DFT results

According to HSEsol, HgMg2ZnS2Te2 (P1, triclinic) (remark: doubtful: it includes the strain energy of another functional's geometry) has a formation energy referenced to the Cm phases of HgZn3S2Te2 and HgMg3S2Te2 of 28.23 meV/atom.